Within HSE06, a nearest-neighbor N_O–N_O pair in low quartz (silica) (charge -1, spin 1/2, about C1 symmetry, nucleus: Si with 1 N at 1.63 Å and 3 O at 1.64 to 1.65 Å, 3.56 Å from the atom with the most spin) (remark: HSE06, which gave the structure, may spread the hole too far; the isotropic part lacks core polarization) is found to have a ²⁹Si A-tensor principal component of least magnitude of 9.17 MHz, an intermediate-magnitude principal value of the ²⁹Si hyperfine tensor of 14.8 MHz and a largest-magnitude principal value of the ²⁹Si hyperfine tensor of 15.5 MHz. Within optB88-vdW//rev-vdW-DF2, the reaction HI* + O* → OH* + I* on Al-terminated θ-CuAl2(001) (remark: not checked against measurements) is found to have a reaction energy at infinite separation of the adsorbed species of -0.67 eV. gaseous Mo(C6H6)(CO) (name: (benzene)(carbonyl)molybdenum) was studied in ωB97M-V//ωB97X-D3(BJ), where its cation energy change on optimisation from the neutral molecule's geometry equals -0.20 eV and its E(anion//anion) − E(anion//neutral) equals -0.14 eV. Within harmonic transition-state theory on RPBE//rev-vdW-DF2, the dissociation of SiHCl3* into SiHCl2* and Cl* on the Si-terminated HfSi(210) surface (lattice parameters b < c < a) (remark: the barrier may be too low, as DFT didn't follow the whole path; it probably has a faster way to split) is found to have a log10 k_fwd (s⁻¹) at 200 °C of 11.5, a log10 k_fwd (s⁻¹) at 300 °C of 11.7, a log10 k_fwd (s⁻¹) at 400 °C of 11.8, a log10 of the reverse rate constant in s⁻¹ at 300 °C, per site at unit coverages of 3.1 and a log10 of the reaction probability per incident gas molecule at 300 °C of -0.8. Within RPBE//rev-vdW-DF2, the reaction NH* + O* → OH* + N* on Si-terminated hexagonal MoSi2(10-11) is found to have an activation energy relative to the separately adsorbed reactants of 1.08 eV. Within rev-vdW-DF2, an ordered monolayer of the phosphonic acid C12H27O3P (R-PO(OH)2 → RPO3H* + ½ H2, R = dodecyl) on adsorbate-free Cu(100) surface (5.26 molecules/nm², 2 per cell) (remark: this kind of calculation missed its lab check; such changes were mostly too negative; a proton has passed between the heads, so the equation gives their average form) is found to have a work-function modification Δϕ due to the coating of -0.86 eV. the gas-phase reaction AlH2(CH3O) → AlH3 + HCHO was studied in ωB97M(2)//PBE0-D3(BJ) (remark: the same calculation in ωB97M-V missed its lab check), where its 298 K enthalpy of reaction equals 220.6 kJ mol⁻¹. Within HSE06 (relaxed in HSE06), H_i in a-In-Ga-O (In:Ga = 2:1) (180-atom cell, configuration 3, Fermi energy at the conduction band edge, ½H2 reference) (remark: a learned potential made the glass; the activation energy is too high, to judge by measurements) is found to have a formation energy of the most stable site plus percolation barrier for migration, charge +1 of 0.13 eV. Within HSE06 on r²SCAN+rVV10 geometries, a (111) superlattice of perovskite SrTiO3 and CaZrO3 (2 and 2 cation planes in turn, stress-free) (remark: not checked against measurements) is found to have an energy with respect to 0.5 SrTiO3 + 0.5 CaZrO3 in their perovskite phases of 108.7 meV per formula unit. Within rev-vdW-DF2, TiCl4 adsorbed on bare Ta(110) (coverage 0.81 per nm², intact) (remark: the same calculation in r2SCAN+rVV10 missed its lab check) is found to have a ΔE_ads (negative means binding) of -3.93 eV. the clean α-MoO3(010) surface with an adsorbed W_3 cluster (lowest-energy flat-lying configuration) was studied in r²SCAN+rVV10 (remark: an atom lies within the surface; the flat form isn't level), where its min. d(W–W), intracluster equals 2.49 Å, its distance to the nearest surface O atom equals 1.82 Å, its cluster charge by Bader (QTAIM) partitioning equals 5.23 e, its cluster net spin magnetic moment from Hirshfeld analysis equals 0.0 Bohr magnetons and its cluster/support interaction energy with the isolated cluster kept at its adsorbed geometry (positive for attraction) equals 14.52 eV. Within r²SCAN-D4//ωB97X-D3(BJ), bond breaking in a free GeH molecule to give neutral Ge and H atoms (remark: not checked against measurements; an atom's spin-orbit lowering may be too small) is found to have a D_0 of 2.81 eV. Within scalar-relativistic PBE0, an isolated neutral K–Sn atom pair (energies in the center-of-mass system, collision at zero impact parameter, lowest state found) (remark: not checked against measurements) is found to have a r_min at 1000 eV of 0.598 Å and a r_min at 3000 eV of 0.4049 Å. Within a mean-field microkinetic model on RPBE//rev-vdW-DF2 (worse than guessing on published processes), TaSi2-on-TaSi2(10-12) thermal ALD (Si-terminated starting surface, TaI5 pulse, then SiHCl3 pulse, then H2 pulse) (doses: 10 Pa for 2 s then 100 Pa for 10 s then 100 Pa for 10 s, with 5 s purges) (remark: this model missed its lab check; growth from the precursor alone may be false; saturation is unsure, as dense layers rebuild the surface; etching; that may be false, as this functional puts deposition too far uphill; the amount may depend on the film's assumed reach) is found to have a net per-cycle Si growth at 400 °C of -5.8 atoms/nm² and a net per-cycle Ta growth at 400 °C of -2.9 atoms/nm². H interstitial in amorphous In-Ga-Zn-O (In:Ga:Zn = 4:1:1) (averaged over sites) was studied in HSE06 (remark: a learned potential made the glass; not checked against measurements; in r2SCAN it would probably ionise first at some sites), where its minimum single-hop migration barrier of H among metal sites, q = -1 equals 0.88 eV. a free-standing (0001) film of 6 cation layers cut from wurtzite (P63mc) GaN (2×2 cell, with 3 × (OH⁻ added on the positive face and H⁺ added on the negative face) per 35 Å² cell) was studied in LDA on r²SCAN+rVV10 geometries (remark: not checked against measurements), where its surface energy σ (mean of both faces, relative to the crystal and free H2O at 0 K) equals 0.1 J/m², its E − E(bulk P63mc wurtzite + free H2O) at 0 K equals 21.9 meV per cation and its E(products) − E(reactants) per pair of charges put on the faces when the bare slab takes up H2O equals -4.536 eV. A nearest-neighbor N_i–O_i pair in 4H-silicon carbide (space group P6_3mc) (lowest formation energy configuration for each q) was studied in HSE06 (remark: not checked against measurements), where its lowest of the three principal elastic dipole components, charge -1, Fermi level pinned to the VBM (positive = lattice dilation) equals 16.0 eV, its P_2 (principal elastic dipole components ordered P_1 ≤ P_2 ≤ P_3, positive = expansive), q = -1, E_F = E_VBM equals 17.1 eV and its maximum principal elastic dipole, charge -1, E_F − E_VBM = 0 (positive for expansion) equals 40.0 eV. The etch step (*Si)SiF3 + HCl(g) → *SiH + SiClF3(g) (HCl breaking the last Si-Si back bond; once the site has reacted with 2 F2) on Si(111), with one F on each top Si atom (1.15 nm² cell) was studied in RPBE//r²SCAN+rVV10 (remark: not checked against measurements; an adsorbed atom starts beneath the surface), where its energy change on adsorption of the intact reactant (negative if bound) equals 0.30 eV and its net energy change from separated reactants to separated products at the best site located equals -1.93 eV. A nearest-neighbor Si_Hf–Si_Hf pair in hafnium oxide (space group Pca2_1) (lowest formation energy configuration for each q) was studied in DD-r²SCAN (remark: not checked against measurements), where its relaxation volume in charge state 0 equals -8.9 Å^3, its rate of change of formation energy with (001) in-plane biaxial tensile strain at charge 0 equals -9 meV/% and its strain coefficient of the formation energy for uniaxial stress along [100], tension positive, charge state q = 0 equals -124 meV/%. Within rev-vdW-DF2, one Ag solute atom at a substitutional site 1.9 Å under the FM Co(0001) surface is found to have a height of the silver atom over the uppermost atoms of the pristine surface of -1.93 Å, an off-site relaxation distance of silver of 0.02 Å, a d_min(Ag–Co) of 2.53 Å, a Bader charge on Ag of -0.27 e, a change in the slab's magnetic moment of -1.6 μB and a maximum host-atom displacement of 0.15 Å. An O atom (bonded to 2 In and 1 Ga; 3.35 Å from the defect) at an O vacancy holding two H (charge 0; as two H on metals; the missing O was bonded to 1 In and 2 Ga; nearest metals Ga at 1.9 Å, In at 2.4 Å, In at 3.1 Å, Ga at 3.3 Å and Ga at 3.4 Å) in a-InGaO (In:Ga = 1:2) was studied in HSE06 on r²SCAN geometries (remark: such values missed their lab check; a learned potential made the glass; includes a lasting rearrangement of the glass), where its NQCC C_Q for ¹⁷O equals 4.82 MHz. An O atom (bonded to 3 Ga; 3.24 Å from the defect) at interstitial H (charge +1; as a hydroxyl; nearest metals Ga at 2.4 Å, Ga at 2.4 Å, Ga at 2.7 Å, Ga at 2.7 Å and Ga at 2.7 Å) in amorphous Ga2O3 was studied in LAK on r²SCAN geometries (remark: such values missed their lab check; a learned potential made the glass), where its NQCC C_Q for ¹⁷O equals 4.27 MHz. anatase TiO2 with 6 Zr for Ti in 8 formula units (one quasi-random cell, stress-free, space group P-1) was studied in HSE06 on r²SCAN+rVV10 geometries (remark: not checked against measurements), where its computed band gap E_g equals 4.5 eV. Te-substitutional C in freestanding ML 2H-MoTe2 was studied in r²SCAN+rVV10 (remark: not checked against measurements), where its formation energy when neutral (from graphite and solid Te) equals 2.49 eV. Cl_Te in rhombohedral bismuth telluride (space group R-3m) (Wyckoff 3a site, 6-fold coordinated by Bi, mean neighbour distance 3.27 Å) was studied in r²SCAN+rVV10 with HSE06 band edges + a hydrogenic model with r²SCAN's band mass (remark: spin-orbit coupling matters here, and is left out; this method missed its lab check), where its trap level E_t − E_v (0/+1) equals 0.84 eV and its trap depth E_c − E_t (0/+1) equals 0.00 eV. The reaction Si-O + HF → Si-F + H-O of one molecule with one Si-O bond in amorphous Al2SiO5 (at one 1.64 Å bond picked as typical, with the attacked Si bonded to 4 O, and the leaving O to 1 Si and 1 Al at an angle of 129° to the bond, in the product) was studied in r²SCAN+rVV10 (remark: a learned potential made the glass; the molecule splits at another bond first), where its Si–O distance (attacked atom to leaving atom) equals 2.53 Å, its distance from the molecule-derived F to the attacked Si site equals 1.63 Å, its separation of the migrating hydrogen from the molecule-derived fluorine equals 1.87 Å and its O···H distance (leaving atom to transferred atom) equals 0.97 Å. Within RPBE//rev-vdW-DF2, the SiO(a) → O(a) + Si(a) dissociation step on the Ru(0001) facet (remark: not checked against measurements) is found to have a reaction energy at infinite separation of the adsorbed species of -0.24 eV. Within B2GP-PLYP-D3(BJ)//ωB97X-D3(BJ), the gas-phase dissociative electron attachment e⁻ + HfCl3(StBu) → HfCl2(StBu) + Cl⁻ (remark: not checked against measurements) is found to have a thermochemical onset at 0 K of 1.85 eV. SrTiO3 perovskite with 2 Y on Sr sites and 1 strontium vacancy per 8 f.u. (most stable configuration found, fully relaxed cell, orthorhombic Pmm2) was studied in PBEsol (remark: not checked against measurements), where its minimum Γ-point optical phonon wavenumber (39-atom cell, without LO/TO splitting) equals 54 cm^-1 and its highest optical phonon frequency at q = 0 (39-atom cell, no non-analytical correction) equals 818 cm^-1. Within RPBE//rev-vdW-DF2, transfer of CH2CHCH from adsorbed Ir(CH2CHCH) to the Ir(111) surface, leaving an Ir adatom (remark: the saddle has no imaginary mode on a rigid slab) is found to have an activation energy (E_a) relative to the adsorbed reactant state of 1.17 eV. Within ωB97X-D3(BJ), gaseous Zr(NMe2)2(OH)⁺ (singlet, cation of: bis(dimethylamido)(hydroxo)zirconium) is found to have a ZPE of 4.849 eV. Within r²SCAN+rVV10, Ruddlesden-Popper Ca3Zr2O7 ((001) film at 0% biaxial strain, space group Cmc21) (remark: not checked against measurements) is found to have a deformation energy vs. the unstressed lattice of 32.2 meV per formula unit and a mean in-plane stress σ_∥ (tension positive) of -0.1 GPa.